Crystal; Case; Theory; Remark; Result
pair of neutral Ag and Re atoms in vacuum; energy: CM frame, scattering: classical, potential: repulsive part, state: lowest found; scalar-relativistic MP2; not checked against measurements; momentum-transport cross section for collisions at 100 eV 5.20 Å²
an isolated pair of neutral Cd and Hg atoms; lowest electronic state found, classical scattering by the repulsive part of the potential, by centre-of-mass energy; scalar-relativistic CCSD(T); not checked against measurements; "momentum-transport cross section for collisions at 100 eV 5.89 Å²; momentum-transport cross section for collisions at 300 eV 3.83 Å²"
an isolated pair of neutral Mg and S atoms; lowest electronic state found, classical scattering by the repulsive part of the potential, by centre-of-mass energy; scalar-relativistic Hartree-Fock; not checked against measurements; "momentum-transport cross section for collisions at 100 eV 2.72 Å²; momentum-transport cross section for collisions at 300 eV 1.44 Å²; momentum-transport cross section for collisions at 1000 eV 0.667 Å²; momentum-transport cross section for collisions at 3000 eV 0.264 Å²"
pair of neutral O and Cu atoms in vacuum; energy: CM frame, scattering: classical, potential: repulsive part, state: lowest found; scalar-relativistic ωB97M-V; not checked against measurements; "momentum-transport cross section for collisions at 100 eV 2.13 Å²; momentum-transport cross section for collisions at 300 eV 1.22 Å²; momentum-transport cross section for collisions at 1000 eV 0.605 Å²; momentum-transport cross section for collisions at 3000 eV 0.271 Å²"
pair of neutral Na and Cr atoms in vacuum; energy: CM frame, scattering: classical, potential: repulsive part, state: lowest found; scalar-relativistic LDA; not checked against measurements; "momentum-transport cross section for collisions at 100 eV 2.80 Å²; momentum-transport cross section for collisions at 300 eV 1.49 Å²; momentum-transport cross section for collisions at 1000 eV 0.689 Å²; momentum-transport cross section for collisions at 3000 eV 0.312 Å²"
neutral B atom interacting with a second neutral B atom in vacuum; energy: CM frame, scattering: classical, potential: repulsive part, state: lowest found; scalar-relativistic PBE0; not checked against measurements; "momentum-transport cross section for collisions at 100 eV 0.963 Å²; momentum-transport cross section for collisions at 300 eV 0.403 Å²; momentum-transport cross section for collisions at 1000 eV 0.136 Å²; momentum-transport cross section for collisions at 3000 eV 0.0385 Å²"
pair of neutral Li and Kr atoms in vacuum; energy: CM frame, scattering: classical, potential: repulsive part, state: lowest found; scalar-relativistic PBE0; not checked against measurements; "momentum-transport cross section for collisions at 100 eV 2.06 Å²; momentum-transport cross section for collisions at 300 eV 0.991 Å²; momentum-transport cross section for collisions at 1000 eV 0.395 Å²; momentum-transport cross section for collisions at 3000 eV 0.143 Å²"
pair of neutral Zn and Hf atoms in vacuum; energy: CM frame, scattering: classical, potential: repulsive part, state: lowest found; scalar-relativistic PBE0; not checked against measurements; "momentum-transport cross section for collisions at 100 eV 4.34 Å²; momentum-transport cross section for collisions at 300 eV 2.76 Å²; momentum-transport cross section for collisions at 1000 eV 1.59 Å²; momentum-transport cross section for collisions at 3000 eV 0.896 Å²"
pair of neutral P and Cu atoms in vacuum; energy: CM frame, scattering: classical, potential: repulsive part, state: lowest found; scalar-relativistic Hartree-Fock; not checked against measurements; "momentum-transport cross section for collisions at 100 eV 2.90 Å²; momentum-transport cross section for collisions at 300 eV 1.76 Å²; momentum-transport cross section for collisions at 1000 eV 0.911 Å²; momentum-transport cross section for collisions at 3000 eV 0.426 Å²"
pair of neutral Mn and Ag atoms in vacuum; energy: CM frame, scattering: classical, potential: repulsive part, state: lowest found; scalar-relativistic MP2; not checked against measurements; "momentum-transport cross section for collisions at 100 eV 4.07 Å²; momentum-transport cross section for collisions at 300 eV 2.50 Å²; momentum-transport cross section for collisions at 1000 eV 1.39 Å²; momentum-transport cross section for collisions at 3000 eV 0.745 Å²"
pair of neutral Ge and La atoms in vacuum; energy: CM frame, scattering: classical, potential: repulsive part, state: lowest found; scalar-relativistic ωB97M-V; not checked against measurements; "momentum-transport cross section for collisions at 100 eV 5.06 Å²; momentum-transport cross section for collisions at 300 eV 3.11 Å²; momentum-transport cross section for collisions at 1000 eV 1.71 Å²; momentum-transport cross section for collisions at 3000 eV 0.901 Å²"
pair of neutral Kr and Hg atoms in vacuum; energy: CM frame, scattering: classical, potential: repulsive part, state: lowest found; scalar-relativistic Hartree-Fock; not checked against measurements; "momentum-transport cross section for collisions at 100 eV 5.37 Å²; momentum-transport cross section for collisions at 300 eV 3.41 Å²; momentum-transport cross section for collisions at 1000 eV 1.95 Å²; momentum-transport cross section for collisions at 3000 eV 1.06 Å²"
pair of neutral Te and Ta atoms in vacuum; energy: CM frame, scattering: classical, potential: repulsive part, state: lowest found; scalar-relativistic r²SCAN; not checked against measurements; "momentum-transport cross section for collisions at 100 eV 5.73 Å²; momentum-transport cross section for collisions at 300 eV 3.68 Å²; momentum-transport cross section for collisions at 1000 eV 2.09 Å²; momentum-transport cross section for collisions at 3000 eV 1.18 Å²"
pair of neutral S and Hf atoms in vacuum; energy: CM frame, scattering: classical, potential: repulsive part, state: lowest found; scalar-relativistic Hartree-Fock; not checked against measurements; "momentum-transport cross section for collisions at 100 eV 4.14 Å²; momentum-transport cross section for collisions at 300 eV 2.52 Å²; momentum-transport cross section for collisions at 1000 eV 1.31 Å²; momentum-transport cross section for collisions at 3000 eV 0.673 Å²"
pair of neutral Al and Ge atoms in vacuum; energy: CM frame, scattering: classical, potential: repulsive part, state: lowest found; scalar-relativistic LDA; not checked against measurements; "momentum-transport cross section for collisions at 100 eV 3.06 Å²; momentum-transport cross section for collisions at 300 eV 1.79 Å²; momentum-transport cross section for collisions at 1000 eV 0.900 Å²; momentum-transport cross section for collisions at 3000 eV 0.414 Å²"
pair of neutral Mg and Sc atoms in vacuum; energy: CM frame, scattering: classical, potential: repulsive part, state: lowest found; scalar-relativistic ωB97M-V; not checked against measurements; "momentum-transport cross section for collisions at 100 eV 3.18 Å²; momentum-transport cross section for collisions at 300 eV 1.63 Å²; momentum-transport cross section for collisions at 1000 eV 0.725 Å²; momentum-transport cross section for collisions at 3000 eV 0.313 Å²"
neutral Bi atom interacting with a second neutral Bi atom in vacuum; energy: CM frame, scattering: classical, potential: repulsive part, state: lowest found; scalar-relativistic Hartree-Fock; not checked against measurements; "momentum-transport cross section for collisions at 100 eV 6.66 Å²; momentum-transport cross section for collisions at 300 eV 4.43 Å²; momentum-transport cross section for collisions at 1000 eV 2.64 Å²; momentum-transport cross section for collisions at 3000 eV 1.50 Å²"
pair of neutral F and Zr atoms in vacuum; energy: CM frame, scattering: classical, potential: repulsive part, state: lowest found; scalar-relativistic CCSD(T); not checked against measurements; "momentum-transport cross section for collisions at 100 eV 2.71 Å²; momentum-transport cross section for collisions at 300 eV 1.66 Å²; momentum-transport cross section for collisions at 1000 eV 0.842 Å²"
pair of neutral Ti and Os atoms in vacuum; energy: CM frame, scattering: classical, potential: repulsive part, state: lowest found; scalar-relativistic LDA; not checked against measurements; "momentum-transport cross section for collisions at 100 eV 3.82 Å²; momentum-transport cross section for collisions at 300 eV 2.58 Å²; momentum-transport cross section for collisions at 1000 eV 1.50 Å²; momentum-transport cross section for collisions at 3000 eV 0.813 Å²"
pair of neutral Ge and Ba atoms in vacuum; energy: CM frame, scattering: classical, potential: repulsive part, state: lowest found; scalar-relativistic MP2; not checked against measurements; "momentum-transport cross section for collisions at 100 eV 5.11 Å²; momentum-transport cross section for collisions at 300 eV 3.13 Å²; momentum-transport cross section for collisions at 1000 eV 1.72 Å²; momentum-transport cross section for collisions at 3000 eV 0.903 Å²"
an isolated pair of neutral Li and Ni atoms; lowest electronic state found, classical scattering by the repulsive part of the potential, by centre-of-mass energy; scalar-relativistic CCSD(T); "not checked against measurements; less sure, as one determinant describes the pair poorly"; "momentum-transport cross section for collisions at 100 eV 1.42 Å²; momentum-transport cross section for collisions at 300 eV 0.729 Å²; momentum-transport cross section for collisions at 1000 eV 0.300 Å²; momentum-transport cross section for collisions at 3000 eV 0.116 Å²"
an isolated pair of neutral Ca and Ta atoms; lowest electronic state found, classical scattering by the repulsive part of the potential, by centre-of-mass energy; scalar-relativistic LDA; not checked against measurements; "momentum-transport cross section for collisions at 100 eV 4.17 Å²; momentum-transport cross section for collisions at 300 eV 2.61 Å²; momentum-transport cross section for collisions at 1000 eV 1.43 Å²; momentum-transport cross section for collisions at 3000 eV 0.752 Å²"
pair of neutral H and K atoms in vacuum; energy: CM frame, scattering: classical, potential: repulsive part, state: lowest found; scalar-relativistic MP2; "not checked against measurements; less sure, as one determinant describes the pair poorly"; "momentum-transport cross section for collisions at 300 eV 0.345 Å²; momentum-transport cross section for collisions at 1000 eV 0.0967 Å²; momentum-transport cross section for collisions at 3000 eV 0.0251 Å²"
pair of neutral S and Au atoms in vacuum; energy: CM frame, scattering: classical, potential: repulsive part, state: lowest found; scalar-relativistic PBE0; not checked against measurements; "momentum-transport cross section for collisions at 100 eV 4.07 Å²; momentum-transport cross section for collisions at 300 eV 2.60 Å²; momentum-transport cross section for collisions at 1000 eV 1.42 Å²; momentum-transport cross section for collisions at 3000 eV 0.722 Å²"
an isolated pair of neutral Rb and Sr atoms; lowest electronic state found, classical scattering by the repulsive part of the potential, by centre-of-mass energy; scalar-relativistic PBE0; not checked against measurements; "momentum-transport cross section for collisions at 100 eV 5.33 Å²; momentum-transport cross section for collisions at 300 eV 3.11 Å²; momentum-transport cross section for collisions at 1000 eV 1.57 Å²; momentum-transport cross section for collisions at 3000 eV 0.822 Å²"
pair of neutral Be and F atoms in vacuum; energy: CM frame, scattering: classical, potential: repulsive part, state: lowest found; scalar-relativistic LDA; not checked against measurements; "momentum-transport cross section for collisions at 100 eV 1.13 Å²; momentum-transport cross section for collisions at 300 eV 0.520 Å²; momentum-transport cross section for collisions at 1000 eV 0.176 Å²; momentum-transport cross section for collisions at 3000 eV 0.0558 Å²"
neutral Tc atom interacting with a second neutral Tc atom in vacuum; energy: CM frame, scattering: classical, potential: repulsive part, state: lowest found; scalar-relativistic CCSD(T); "not checked against measurements; less sure, as one determinant describes the pair poorly"; "momentum-transport cross section for collisions at 100 eV 4.37 Å²; momentum-transport cross section for collisions at 300 eV 2.97 Å²; momentum-transport cross section for collisions at 1000 eV 1.76 Å²; momentum-transport cross section for collisions at 3000 eV 0.943 Å²"
pair of neutral H and Cd atoms in vacuum; energy: CM frame, scattering: classical, potential: repulsive part, state: lowest found; scalar-relativistic Hartree-Fock; not checked against measurements; "momentum-transport cross section for collisions at 100 eV 1.08 Å²; momentum-transport cross section for collisions at 300 eV 0.523 Å²; momentum-transport cross section for collisions at 1000 eV 0.192 Å²; momentum-transport cross section for collisions at 3000 eV 0.0614 Å²"
pair of neutral Tc and Pb atoms in vacuum; energy: CM frame, scattering: classical, potential: repulsive part, state: lowest found; scalar-relativistic PBE0; not checked against measurements; "momentum-transport cross section for collisions at 100 eV 5.72 Å²; momentum-transport cross section for collisions at 300 eV 3.67 Å²; momentum-transport cross section for collisions at 1000 eV 2.10 Å²; momentum-transport cross section for collisions at 3000 eV 1.18 Å²"
pair of neutral Li and Os atoms in vacuum; energy: CM frame, scattering: classical, potential: repulsive part, state: lowest found; scalar-relativistic LDA; not checked against measurements; "momentum-transport cross section for collisions at 100 eV 2.03 Å²; momentum-transport cross section for collisions at 300 eV 1.13 Å²; momentum-transport cross section for collisions at 1000 eV 0.522 Å²; momentum-transport cross section for collisions at 3000 eV 0.222 Å²"
pair of neutral He and Mg atoms in vacuum; energy: CM frame, scattering: classical, potential: repulsive part, state: lowest found; scalar-relativistic ωB97M-V; not checked against measurements; "momentum-transport cross section for collisions at 100 eV 1.08 Å²; momentum-transport cross section for collisions at 300 eV 0.407 Å²; momentum-transport cross section for collisions at 1000 eV 0.122 Å²; momentum-transport cross section for collisions at 3000 eV 0.0347 Å²"
pair of neutral Co and Zr atoms in vacuum; energy: CM frame, scattering: classical, potential: repulsive part, state: lowest found; scalar-relativistic CCSD(T); "not checked against measurements; less sure, as one determinant describes the pair poorly"; "momentum-transport cross section for collisions at 100 eV 3.55 Å²; momentum-transport cross section for collisions at 300 eV 2.32 Å²; momentum-transport cross section for collisions at 1000 eV 1.35 Å²; momentum-transport cross section for collisions at 3000 eV 0.711 Å²"